hexagonal lanthana, lanthanum–oxygen divacancy, charge -2, spin 1/2, on the O site with 4 La at a mean 2.39 Å, about Cs symmetry, nucleus: La with 7 O at 2.37 to 2.73 Å, 6.17 Å from the atom with the most spin
functional: HSE
remark: the isotropic part lacks core polarization
A$_{iso}$(¹³⁹La): 20.1 MHz
anisotropic ¹³⁹La hyperfine coupling constant b (A∥ = a + 2b): 1.99 MHz